Ga₆La₃Mg₅Sc [F222, #22] was studied in MACE-MPA-0 (machine-learned potential), where its modulus of rigidity (Hill average) equals 32.24 GPa, its VRH-averaged elastic modulus E equals 81.34 GPa, its Poisson's ratio (Hill) equals 0.262, its longitudinal sound speed in the polycrystalline material equals 4.604 km s⁻¹, its transverse wave speed cT in a polycrystalline solid equals 2.616 km s⁻¹ and its elastic-constant Debye temperature TD equals 302.1 K.

ScTa₃ [Fm-3m, #225] was studied in SevenNet-l3i5 (machine-learned potential), where its modulus of rigidity (Hill average) equals 11.80 GPa, its VRH-averaged elastic modulus E equals 34.45 GPa, its elastic stiffness c11 equals 148.7 GPa, its elastic stiffness c12 equals 137.1 GPa, its elastic stiffness c44 equals 18.88 GPa and its Poisson's ratio (Hill) equals 0.459.

IrO₄Ru [Pmn2₁, #31] was studied in SevenNet-0 (machine-learned potential), where its modulus of rigidity (Hill average) equals 60.14 GPa, its VRH-averaged elastic modulus E equals 166.7 GPa, its Poisson's ratio (Hill) equals 0.386, its longitudinal sound speed in the polycrystalline material equals 5.973 km s⁻¹, its transverse wave speed cT in a polycrystalline solid equals 2.576 km s⁻¹ and its elastic-constant Debye temperature TD equals 390.7 K.

Ca₂FeNi₃P₄ [P-4m2, #115] was studied in PET-OMat-S (machine-learned potential) (remark: not the ground state), where its modulus of rigidity (Hill average) equals 57.52 GPa, its VRH-averaged elastic modulus E equals 147.3 GPa, its elastic stiffness c11 equals 174.9 GPa, its elastic stiffness c12 equals 66.55 GPa, its elastic stiffness c13 equals 82.67 GPa and its elastic stiffness c33 equals 199.2 GPa.

Within SevenNet-l3i5 (machine-learned potential), Ba₃Ga₄Ge₂ [C2/m, #12] is found to have a modulus of rigidity (Hill average) of 16.43 GPa, a VRH-averaged elastic modulus E of 42.84 GPa, a Poisson's ratio (Hill) of 0.304, a longitudinal sound speed in the polycrystalline material of 3.310 km s⁻¹, a transverse wave speed cT in a polycrystalline solid of 1.758 km s⁻¹ and an elastic-constant Debye temperature TD of 190.3 K.

Within GGA-PBEsol, AgScSrTe₃ [Cmcm, #63] is found to have a modulus of rigidity (Hill average) of 20.13 GPa, a VRH-averaged elastic modulus E of 52.42 GPa, an energy relative to the P21/m phase of 27.79 meV per atom, a Poisson's ratio (Hill) of 0.302 and a longitudinal sound speed in the polycrystalline material of 3.389 km s⁻¹.

Within GGA-PBEsol, Br₂ClCs₂INi [Pm, #6] is found to have a modulus of rigidity (Hill average) of 5.87 GPa, a VRH-averaged elastic modulus E of 14.63 GPa, a Poisson's ratio (Hill) of 0.245, a longitudinal sound speed in the polycrystalline material of 2.132 km s⁻¹ and a transverse wave speed cT in a polycrystalline solid of 1.239 km s⁻¹.

InAl5P2Sb4 [Cm] was studied in PET-MAD-S 1.6 (machine-learned potential), where its modulus of rigidity (Hill average) equals 29.41 GPa, its VRH-averaged elastic modulus E equals 75.21 GPa, its Poisson's ratio (Hill) equals 0.279, its Vickers hardness (empirical model) equals 4.441 GPa, its longitudinal sound speed in the polycrystalline material equals 4.847 km s⁻¹ and its transverse wave speed cT in a polycrystalline solid equals 2.685 km s⁻¹.